[HSEsol] Ba₃Ga₂Ge₂(010) in Immm, 5.0 Å thick film: average DOS within approximately ±0.2 eV of the Fermi level = 0.918 states/eV per atom
[PBEsol] BaSi₂(010) in C2/m, 8.3 Å thick film: average DOS within approximately ±0.2 eV of the Fermi level = 0.438 states/eV per atom
[AM05] Nb₄VMn₅(101) in P4/mmm, 8.8 Å thick film: average DOS within approximately ±0.2 eV of the Fermi level = 0.953 states/eV per atom
[WC] WRh2 in Pnma, (010) surface, 8.7 Å film: average DOS within approximately ±0.2 eV of the Fermi level = 0.980 states/eV per atom